Within r2SCAN+rVV10 and r2SCAN, InSbSe (No. 8) (remark: signs depend on the cell's orientation) is found to have a piezoelectric modulus e11 of -0.13 C/m², a piezoelectric modulus e12 of 0.05 C/m², a piezoelectric modulus e13 of 0.00 C/m², a piezoelectric modulus e15 of -0.27 C/m², a piezoelectric modulus e24 of -0.52 C/m² and a piezoelectric modulus e26 of -0.14 C/m². Within r2SCAN+rVV10 and r2SCAN, InCdAsS (No. 160) (remark: signs depend on the cell's orientation) is found to have a piezoelectric modulus e15 of 0.07 C/m², a piezoelectric modulus e22 of 0.09 C/m², a piezoelectric modulus e31 of 0.01 C/m² and a piezoelectric modulus e33 of -0.24 C/m². Within r2SCAN+rVV10 and r2SCAN, Ag2BaGeSeS3 (No. 1) (remark: signs depend on the cell's orientation) is found to have a piezoelectric modulus e31 of 0.13 C/m², a piezoelectric modulus e32 of -0.07 C/m², a piezoelectric modulus e33 of -0.07 C/m², a piezoelectric modulus e34 of 0.02 C/m², a piezoelectric modulus e35 of 0.05 C/m² and a piezoelectric modulus e36 of 0.08 C/m². Within r2SCAN+rVV10 and r2SCAN, Cu2BeGeTe4 (I-4) (remark: signs depend on the cell's orientation) is found to have a piezoelectric modulus e14 of 0.09 C/m², a piezoelectric modulus e15 of -0.07 C/m², a piezoelectric modulus e31 of -0.02 C/m² and a piezoelectric modulus e36 of 0.05 C/m². Within r2SCAN+U and HSE06, CoNa2GeO4 (No. 7) (remark: signs depend on the cell's orientation) is found to have a piezoelectric modulus e31 of -0.08 C/m², a piezoelectric modulus e32 of 0.07 C/m², a piezoelectric modulus e33 of 0.03 C/m² and a piezoelectric modulus e35 of -0.27 C/m². Within r2SCAN, ordered BeTe0.75Se0.25 (No. 115) (remark: signs depend on the cell's orientation) is found to have a piezoelectric modulus e15 of -0.27 C/m² and a piezoelectric modulus e31 of -0.27 C/m². Within r2SCAN+rVV10 and r2SCAN, SnBa4Te5 (No. 79) (remark: signs depend on the cell's orientation) is found to have a piezoelectric modulus e14 of 0.08 C/m², a piezoelectric modulus e15 of -0.13 C/m², a piezoelectric modulus e31 of -0.08 C/m² and a piezoelectric modulus e33 of -0.15 C/m². BiGdO3 (No. 8) was studied in r2SCAN and HSE06 (remark: signs depend on the cell's orientation), where its piezoelectric modulus e11 equals -0.98 C/m², its piezoelectric modulus e12 equals 0.14 C/m², its piezoelectric modulus e13 equals -0.05 C/m², its piezoelectric modulus e15 equals 0.08 C/m², its piezoelectric modulus e24 equals 0.51 C/m² and its piezoelectric modulus e26 equals -0.45 C/m². TaHfScO6 (No. 102) was studied in r2SCAN (remark: signs depend on the cell's orientation), where its piezoelectric modulus e15 equals -0.10 C/m², its piezoelectric modulus e31 equals -0.11 C/m² and its piezoelectric modulus e33 equals -0.04 C/m². Within r2SCAN, Sr2B5O9(OH)·H2O (P1) (remark: signs depend on the cell's orientation) is found to have a piezoelectric modulus e11 of 0.36 C/m², a piezoelectric modulus e12 of 0.00 C/m², a piezoelectric modulus e13 of 0.10 C/m², a piezoelectric modulus e14 of 0.10 C/m², a piezoelectric modulus e15 of 0.09 C/m² and a piezoelectric modulus e16 of -0.21 C/m². NbP2Se6 (No. 1) was studied in r2SCAN+rVV10 and HSE06 (remark: signs depend on the cell's orientation), where its piezoelectric modulus e11 equals 0.02 C/m², its piezoelectric modulus e12 equals -0.03 C/m², its piezoelectric modulus e13 equals -0.02 C/m², its piezoelectric modulus e14 equals -0.01 C/m², its piezoelectric modulus e15 equals 0.01 C/m² and its piezoelectric modulus e16 equals -0.19 C/m². Within r2SCAN, stannite-type ZnCu2SiS4 (remark: signs depend on the cell's orientation) is found to have a piezoelectric modulus e14 of -0.12 C/m² and a piezoelectric modulus e36 of -0.08 C/m².